formula, symmetry, case, method, remark, result
BOC(CH3)(CHC(CH3)(O)) surface species on Mo(111), -, -, rev-vdW-DF2, this method missed its lab check, "formation energy ΔE_f with respect to gaseous BH3, H2O, CH4 and H2 1.19 eV"
bare m-HfO2(-111), -, "reaction Sn(NMe2)4 → Sn(NMe2)3* + NMe2* (dissociative adsorption), 1.31 nm² simulation cell", r2SCAN+rVV10, crowded by its periodic images; the saddle covers only a later part of the step, TS distance between the Sn and O atoms that become bonded 1.99 Å; TS distance between the N and Hf atoms that become bonded 2.21 Å; transition-state interatomic distance of the Sn–N bond broken in the reaction 2.91 Å; lower bound on the imaginary frequency of the transition state 43 cm-1
AlN, -, "pair made of Ti substituting for Al and an interstitial H atom (Ti_Al–H_i), charge -1, spin 1/2, about Cs symmetry, nucleus: Al with 4 N at 1.83 to 1.91 Å, 3.17 Å from the atom with the most spin, mean of 2 alike", DD-PBE0 on HSE06 geometries, "the sign means little, as η is near 1", quadrupole coupling constant C_Q(²⁷Al) 3.35 MHz
θ-Al2O3, #12, "pair made of Ga substituting for Al and N substituting for O (Ga_Al–N_O), charge 0, spin 1/2, on the Al site with 4 O at a mean 1.77 Å and the O site with 3 Al at a mean 1.79 Å, about C1 symmetry, nucleus: N with 2 Al at 1.82 to 1.90 Å and 1 Ga at 1.85 Å, part of the defect and with the most spin", r2SCAN on HSE06 geometries, in a test radical the isotropic part was over 25% off the all-electron value, ¹⁴N Fermi contact hyperfine constant 52.4 MHz; ¹⁴N dipolar HFCC A_dip (A∥ = A_iso + 2A_dip) 40.4 MHz
cubic Sc2O3, #206, "Al substituting for Sc (Al_Sc), Sc site in a shell of 6 O, mean radius 2.12 Å, charge states 0 and -1 with net moments of 0 μB and 1 μB respectively", hybrid DFT (HSE06), from an extrapolated curve; such values missed their lab check, "relaxation energy in charge state -1, from the equilibrium geometry of charge state 0 1.19 eV; electron–phonon coupling strength (Huang–Rhys factor) in charge state -1, from the geometry of charge state 0 25"
gaseous NBr2, -, name: nitrogen dibromide, binary-encounter-Bethe (BEB) theory on G0W0 levels//ωB97X-D3(BJ), this method missed its lab check, total electron ionization (EI) cross-section maximum 10.1 Å²
the aqueous oxidation of the Cd-S bond of Cd(OH)(H2O)2-SH (a cluster model of CdS) by H2O2, -, "3 further explicit waters, etchant at 1 mol/L, an alternative to the lowest path found, multistep oxidation", LC-ωPBE-D3(BJ)/SMD//B3LYP-D4, "this method missed its lab check; a structure keeps a stray imaginary mode; the metal has fewer neighbors than in many solids, so may react far more easily than its film; the metal may hold too few waters; ωB97M-V's barriers on metals are below measured ones", maximum Gibbs energy rise from the reactants or any minimum to a later transition state at 25 °C 160.3 kJ/mol
gaseous Mn(CO)5, -, name: pentacarbonylmanganese, G0W0@ωB97X-D3(BJ)//ωB97X-D3(BJ), not checked against measurements, "electron binding energy of occupied level 7, numbered downward from the highest with degenerate levels taken together 14.7 eV; electron binding energy of occupied level 8, numbered downward from the highest with degenerate levels taken together 14.9 eV; electron binding energy of occupied level 9, numbered downward from the highest with degenerate levels taken together 15.8 eV; electron binding energy of occupied level 10, numbered downward from the highest with degenerate levels taken together 16.3 eV; electron binding energy of occupied level 11, numbered downward from the highest with degenerate levels taken together 16.6 eV; electron binding energy of occupied level 12, numbered downward from the highest with degenerate levels taken together 17.1 eV"
amorphous In-Ga oxide (In:Ga = 1:1), -, "O atom (bonded to 4 In; 2.56 Å from the defect) at an O vacancy with one H 3.2 Å away (charge -1; as H on metal; the missing O was bonded to 1 In and 2 Ga; the metals nearest to the vacant site are In at 1.7 Å, Ga at 1.7 Å, Ga at 2.2 Å, Ga at 2.6 Å and Ga at 3.5 Å)", LAK on r2SCAN geometries, "such values missed their lab check; a learned potential made the glass; metals trap two of the electrons, and in HSE06 such forms are almost never as stable as charge +1; includes a lasting rearrangement of the glass", ¹⁷O NMR quadrupolar coupling parameter C_Q -1.81 MHz
"hydroxylated bixbyite Y2O3(111), with 3.1 bridging OH per nm²", -, "etch step *Y + *OH + HF(g) + HF(g) → *Y-F + HF(g) + H2O(g) (HF turning OH into H2O, with a second HF as the proton's relay), in-plane supercell area: 1.94 nm2", rev-vdW-DF2//r2SCAN+rVV10, not checked against measurements; a barrierless path may exist; a higher saddle may lie on the way; the saddle covers only a later part of the step; the saddle may be that of another motion, energy barrier from the start of the reaction path 0.12 eV; ΔE_TS (relative to the separated reactants) -2.24 eV; largest cumulative energy rise from any state to a later one on the reaction and desorption pathway 1.76 eV
parallel bilayer of WSi2N4 sliding from AbBcBbA BcCaCcB to AbBcBbA CaAbAaC stacking, -, "-4% equibiaxial strain, bottom-up stacking notation, uppercase anions", r2SCAN+rVV10, this method missed its lab check, shear DW width (FK model) 8.48 nm
aqueous species Cd(C3H4N2)2(H2O)4²⁺, -, "octahedral, singlet, ligand bound by 2 ring N, protonated at ring N ×2; ligand, in any protonation state: pyrazole", ωB97M-V/SMD//B3LYP-D4 with no outer waters, -, E_HOMO -9.864 eV; LUMO energy (may be a diffuse state) 0.358 eV; implicit-solvent free energy of solvation -770.9 kJ/mol; electric dipole moment with respect to the center of mass 12.08 D